Simulation summary

With PET-OMat-S (machine-learned potential), we obtain for ordered In0.2Ga0.6Al0.2N (space group R3m, #160) a cell volume per atom of 12.4 A^3/atom.
In experiments on Si (Fd-3m), the longitudinal speed of sound is 8.43 km/s (approximate, anisotropic), the transverse speed of sound is 5.33 km/s and the Debye temperature is 640 K (bulk value). Calculations on c-silicon with SCC-DFTB (tight binding) yield a polycrystalline longitudinal sound velocity of 8.869 km s⁻¹, a shear sound speed (polycrystalline) of 5.199 km s⁻¹ and a Debye temperature Θ_D from the average sound velocity of 628.6 K.
Calculations on Mo4S2Se3Te3 (space group Pm) (+1.5% uniaxial strain along [100]) with PBE+D3(BJ) yield a longest Se bond length in the first coordination shell of 2.652 angstrom and a mean lateral strain ε_lat of -0.459 %.
Calculations on ordered Hf0.25Ti0.75Si0.5Ge0.5 (space group Pm, #6) with PET-OMAD-S (machine-learned potential) yield a cell volume per atom of 15.6 A^3/atom.
Calculations on HfMoNi (space group Imma, #74) with DFT (PBEsol) yield an a of 4.938 angstrom, a lattice parameter b of 5.033 angstrom, a c-axis lattice parameter of 7.482 angstrom, a crystal density of 11.90 g cm⁻³, an average nearest-neighbour interatomic distance of 2.634 angstrom and a minimum first-shell distance around Mo of 2.469 angstrom.
With DFT (PBE), we obtain for CoNb (space group Pm-3m, #221) a cell volume per atom of 14.7 A^3/atom.
Calculations on ordered Sn0.5Ge0.5O (space group P2_1/m, #11) with rev-vdW-DF2 yield an average distance from the O site to its 3 nearest neighbors of 2.062 angstrom.
With r2SCAN meta-GGA, we obtain for Al3C2Hf2N3 (space group Imm2, #44) an average electron effective mass of 0.37 m_0.
With DFT-LDA, we obtain for As2BGa (space group R3m, #160) (at 3 GPa) a cell volume per atom of 17.4 A^3/atom.
In the lab, unstrained HfO2 (monoclinic, P21/c) shows a highest zone-centre phonon of 774 cm⁻¹ (highest Raman-active mode, Raman spectroscopy). With DFT (PBEsol), we obtain for hafnium oxide (space group Pca2_1, #29) ((001)-plane biaxial strain: +2%) (remark: without LO-TO splitting) an ω_max(Γ) of 709 cm-1.
Calculations on AgAl2Ti (space group R3m, #160) with BLYP yield a computed VBM–CBM gap of 0.00 eV.
Calculations on C6GeSi5 (space group P3m1, #156) with PET-OMAD-S+D3(BJ) (machine-learned potential) yield a formation energy from the elements of -0.20 eV atom⁻¹.
With r2SCAN meta-GGA, we obtain for CdZn3Se2Te2 (space group Pm) (+2.4% biaxial strain in the (001) plane) a cell volume per atom of 27.8 A^3/atom.
With DFT (PBEsol), we obtain for CdIn8Pt (space group C222, #21) a formation energy from the elements of -0.10 eV atom⁻¹.
As measured, AlSb (F-43m) has a band gap of 1.6 eV (300 K). With r2SCAN+rVV10, we obtain for wurtzite aluminum antimonide a computed VBM–CBM gap of 1.37 eV.
Calculations on ZnIr (space group Pm-3m) with r2SCAN meta-GGA yield an electronic density of states near the Fermi level (within about 0.2 eV) of 0.831 states/eV per atom, an average Fermi velocity of 4.992 10⁵ m/s, a Hill shear modulus of 89.92 GPa, a Hill-averaged Young's modulus of 238.0 GPa, an elastic modulus C11 of 295.3 GPa and an elastic modulus C12 of 188.9 GPa.
Calculations on TiTaGe2Si2 (space group F222) (-2.25% uniaxial strain along [100], other dimensions held) with r2SCAN meta-GGA yield a computed VBM–CBM gap of 0.00 eV.
With SevenNet-l3i5 (machine-learned potential), we obtain for MnZn3 (space group Pm-3m, #221) (remark: not the ground state) a Hill shear modulus of 24.91 GPa, a Hill-averaged Young's modulus of 69.02 GPa, an elastic modulus C11 of 115.1 GPa, an elastic modulus C12 of 93.44 GPa, an elastic modulus C44 of 43.04 GPa and a Hill-averaged Poisson ratio of 0.386.
With r2SCAN meta-GGA, we obtain for CoFe2Pt (space group Pmmm, #47) a total magnetic moment per atom of 2.00 Bohr magnetons per atom.
Calculations on layered perovskite MoO4Sr2 (space group I4/mmm, #139) with DFT (PBE) yield an electronic density of states near the Fermi level (within about 0.2 eV) of 0.378 states/eV per atom.
Calculations on a two-dimensional structure of ordered W0.25Mo0.75O3 (+1% in-plane uniaxial strain perpendicular to the shortest lattice vector) with r2SCAN meta-GGA yield an a of 3.751 angstrom, a lattice parameter b of 7.523 angstrom, an average nearest-neighbour interatomic distance of 1.797 angstrom, a thickness excluding van der Waals radii of 6.341 angstrom, a minimum first-shell distance around O of 1.663 angstrom and a longest O bond length in the first coordination shell of 1.953 angstrom.
Calculations on Ga2InP3 (space group P3m1, #156) with HSE06@PBE yield a computed VBM–CBM gap of 1.76 eV.
Calculations on In2Ga2Sb3F3 (space group R3) with PET-MAD-S 1.6 (machine-learned potential) yield an elastic modulus C11 of 41.01 GPa, an elastic modulus C12 of 43.40 GPa, an elastic modulus C13 of 28.28 GPa, an elastic modulus C33 of 38.21 GPa and an elastic modulus C44 of 7.98 GPa.
With r2SCAN meta-GGA, we obtain for HfMo3N4 (space group P-3m1, #164) an electronic density of states near the Fermi level (within about 0.2 eV) of 0.354 states/eV per atom.